Calculated properties

1. Co3FeN [Pm-3m], uniaxially strained by -1.2% along [110]: PET-OMat-S (machine-learned potential) ΔE vs. the undeformed cell 1.009 meV atom⁻¹, applied uniaxial stress (σ > 0 for tension) -2.513 GPa
2. C6Cl2N2S4 [P21/c], (001)-plane biaxial strain: +2.4%, cell clamped out of plane: rVV10 ΔE vs. the undeformed cell 1.647 meV atom⁻¹, half-trace of the in-plane stress tensor (compression negative) 0.617 GPa
3. TiAl2 [Cmmm], +2.25% biaxial strain in the (100) plane, other dimensions held: EAM (force field) ΔE vs. the undeformed cell 4.726 meV atom⁻¹, half-trace of the in-plane stress tensor (compression negative) 1.852 GPa
4. GePbSi [P-3m1], under biaxial strain of -2.4% in the (0001) plane: PET-MAD-S 1.6 (machine-learned potential) ΔE vs. the undeformed cell 9.967 meV atom⁻¹, half-trace of the in-plane stress tensor (compression negative) -2.536 GPa